Calculations on cobalt disilicide(11-20) [P-3m1, #164] (t_film = 5.6 Å) with DFT (LDA) yield a mean density of states in a window of roughly ±0.2 eV centred on EF of 0.841 states/eV per atom.

Calculations on TaTiSi2 [Immm, #71] with DFT-PBE yield a mean density of states in a window of roughly ±0.2 eV centred on EF of 0.477 states/eV per atom.

With DFT-PBEsol, we obtain for C54 titanium digermanide [Fddd, #70] a mean density of states in a window of roughly ±0.2 eV centred on EF of 0.358 states/eV per atom.

Calculations on NbZrN2(11-20) [P-6m2, #187] (t_film = 6.1 Å) with DFT-PBE yield a mean density of states in a window of roughly ±0.2 eV centred on EF of 0.552 states/eV per atom.

Calculations on B2 RuTi with DFT (r2SCAN) yield a mean density of states in a window of roughly ±0.2 eV centred on EF of 0.233 states/eV per atom and a mean Fermi velocity ⟨vF⟩ of 6.861 10⁵ m/s.

Calculations on a film with its surfaces parallel to the (001) planes of titanium disilicide (thickness of about 8 Å, with substitution of the outermost Ti by Zr) with PBE+SOC yield a mean density of states in a window of roughly ±0.2 eV centred on EF of 0.570 states/eV per atom.

Calculations on rock-salt ScSb [Fm-3m] with DFT-PBE yield a mean density of states in a window of roughly ±0.2 eV centred on EF of 0.180 states/eV per atom and a mean Fermi velocity ⟨vF⟩ of 6.666 10⁵ m/s.

With DFT-PBE, we obtain for a (001) film of In (about 12 Å thick, with Mg for the outermost In) (remark: doubtful) a mean density of states in a window of roughly ±0.2 eV centred on EF of 0.420 states/eV per atom.

Calculations on NiLaBN(100) [P4/nmm, #129] (t_film = 3.7 Å) with DFT-PBE yield a mean density of states in a window of roughly ±0.2 eV centred on EF of 0.546 states/eV per atom.

Calculations on HfCo2Si2(100) [I4/mmm, #139] (t_film = 3.7 Å) with DFT-PBE yield a mean density of states in a window of roughly ±0.2 eV centred on EF of 0.895 states/eV per atom.

With DFT-PBEsol, we obtain for gamma-Nb4N3(100) [I4/mmm, #139] (t_film = 4.4 Å) a mean density of states in a window of roughly ±0.2 eV centred on EF of 0.596 states/eV per atom.

With DFT-PBE, we obtain for TiZrGeSi3 [C2, #5] a mean density of states in a window of roughly ±0.2 eV centred on EF of 0.343 states/eV per atom.

With DFT-PBEsol, we obtain for a film with its surfaces parallel to the (10-10) planes of vanadium phosphide (thickness of about 8 Å, with substitution of the outermost P by S) a mean density of states in a window of roughly ±0.2 eV centred on EF of 0.980 states/eV per atom, a spin polarization ratio near the Fermi energy of 0.97 % and a largest atomic spin magnetic moment of 0.308 μB.

Calculations on IrMn3(10-10) [P6_3/mmc, #194] (t_film = 4.5 Å) with DFT-PBE (remark: doubtful) yield a mean density of states in a window of roughly ±0.2 eV centred on EF of 1.475 states/eV per atom.

Calculations on sulfur(001) [Cmmm, #65] (t_film = 12.9 Å) with DFT (r2SCAN) yield a mean density of states in a window of roughly ±0.2 eV centred on EF of 0.443 states/eV per atom.

With PW91, we obtain for NiLa2S4 [I4/mmm, #139] a mean density of states in a window of roughly ±0.2 eV centred on EF of 0.670 states/eV per atom, a spin polarization ratio near the Fermi energy of -50.21 % and a largest atomic spin magnetic moment of 0.653 μB.

With rVV10, we obtain for a free-standing 2D crystal of manganese phosphorus triselenide [C2/m, #12] (1L) (remark: not the ground state) a mean density of states in a window of roughly ±0.2 eV centred on EF of 0.247 states/eV per atom, a spin polarization ratio near the Fermi energy of 26.41 % and a largest atomic spin magnetic moment of 4.258 μB.

Calculations on TaTiGe2Si2(100) [C2, #5] (t_film = 4.3 Å) with DFT (r2SCAN) yield a mean density of states in a window of roughly ±0.2 eV centred on EF of 0.434 states/eV per atom.

With rSCAN, we obtain for Cr3S4-type tricobalt tetraselenide(001) (t_film = 10.6 Å) a mean density of states in a window of roughly ±0.2 eV centred on EF of 0.556 states/eV per atom, a spin polarization ratio near the Fermi energy of -1.69 % and a largest atomic spin magnetic moment of 1.354 μB.

Calculations on NbTi3(100) [I4/mmm, #139] (t_film = 3.9 Å) with DFT-PBEsol yield a mean density of states in a window of roughly ±0.2 eV centred on EF of 1.482 states/eV per atom.

With DFT-PBE, we obtain for Au4Pd(001) [C2/m, #12] (t_film = 18.0 Å) a mean density of states in a window of roughly ±0.2 eV centred on EF of 0.343 states/eV per atom.

With optB88-vdW, we obtain for the (11-20) surface of IrNi3 [R-3m] (5.2 Å film) a mean density of states in a window of roughly ±0.2 eV centred on EF of 2.158 states/eV per atom, a spin polarization ratio near the Fermi energy of -52.75 % and a largest atomic spin magnetic moment of 0.730 μB.

Calculations on VTa2C3(001) [Immm, #71] (t_film = 9.2 Å) with DFT-PBEsol yield a mean density of states in a window of roughly ±0.2 eV centred on EF of 0.562 states/eV per atom.

With DFT-PBEsol, we obtain for Fe3Re(10-11) [P6_3/mmc, #194] (t_film = 8.8 Å) (remark: doubtful) a mean density of states in a window of roughly ±0.2 eV centred on EF of 1.197 states/eV per atom.

With DFT-PBEsol, we obtain for Rh3Te4 [C2/m] a mean density of states in a window of roughly ±0.2 eV centred on EF of 0.585 states/eV per atom.

With DFT-PBEsol, we obtain for the (11-20) surface of AgCu [P3m1] (5.5 Å film) a mean density of states in a window of roughly ±0.2 eV centred on EF of 0.364 states/eV per atom.

With LDA+SOC, we obtain for a sheet of TaS2 [R-3m] (3 layers) a mean density of states in a window of roughly ±0.2 eV centred on EF of 0.511 states/eV per atom.

Calculations on the (0001) surface of TiW2 [P-3m1] (16.5 Å film) with DFT-PBEsol yield a mean density of states in a window of roughly ±0.2 eV centred on EF of 1.006 states/eV per atom.

With DFT (r2SCAN), we obtain for cobalt(110) [Fm-3m, #225] (t_film = 5.0 Å) a mean density of states in a window of roughly ±0.2 eV centred on EF of 1.052 states/eV per atom, a spin polarization ratio near the Fermi energy of -70.27 % and a largest atomic spin magnetic moment of 2.043 μB.

Calculations on NbTiSi4 [F222, #22] with DFT (LDA) yield a mean density of states in a window of roughly ±0.2 eV centred on EF of 0.256 states/eV per atom.

Calculations on TlCu2Te2(100) [I4/mmm, #139] (t_film = 5.9 Å) with DFT-PBEsol yield a mean density of states in a window of roughly ±0.2 eV centred on EF of 0.425 states/eV per atom.

Calculations on hexagonal tungsten carbide(11-20) [P-6m2, #187] (t_film = 7.3 Å) with DFT-PBE yield a mean density of states in a window of roughly ±0.2 eV centred on EF of 0.404 states/eV per atom.